rock-salt EuS [Fm-3m] (low: 30, high: 60, field: 5) was studied in r2SCAN+U, where its peak temperature of the entropy change T_peak equals 12 K.